First-principles data

Calculations on titanium zinc gallium nitride (Ti4ZnGaN2) [#164] (SL with (m, n) = (2, 2)) with PET-OMAD-S (machine-learned potential) yield a shear modulus (Hill average) of 87.82 GPa, a Young's modulus (Hill average) of 218.6 GPa, a Poisson's ratio (Hill average) of 0.245, a longitudinal speed of sound in a polycrystal of 6.683 km/s, a transverse speed of sound in a polycrystal of 3.885 km/s and an elastic Debye temperature of 550.8 K. Calculations on VRu2Zn intermetallic [#123] with PET-MAD-S 1.6 (machine-learned potential) yield a shear modulus (Hill average) of 80.88 GPa, a Young's modulus (Hill average) of 213.0 GPa, an elastic constant C11 of 338.6 GPa, an elastic constant C12 of 155.9 GPa, an elastic constant C13 of 128.0 GPa and an elastic constant C33 of 265.5 GPa. Calculations on CoIrPt2Cu2 intermetallic [#8] (SL with (m, n) = (2, 2)) with MACE-MPA-0 (machine-learned potential) yield a shear modulus (Hill average) of 78.93 GPa, a Young's modulus (Hill average) of 210.4 GPa, a Poisson's ratio (Hill average) of 0.333, a longitudinal speed of sound in a polycrystal of 4.505 km/s, a transverse speed of sound in a polycrystal of 2.254 km/s and an elastic Debye temperature of 314.7 K. With PET-MAD-S 1.6 (machine-learned potential), we obtain for scandium tantalum niobium nitride (Sc2TaNbN4) [#156] (SL with (m, n) = (3, 3)) a shear modulus (Hill average) of 185.7 GPa, a Young's modulus (Hill average) of 448.0 GPa, a Poisson's ratio (Hill average) of 0.206, a longitudinal speed of sound in a polycrystal of 7.938 km/s, a transverse speed of sound in a polycrystal of 4.827 km/s and an elastic Debye temperature of 715.3 K.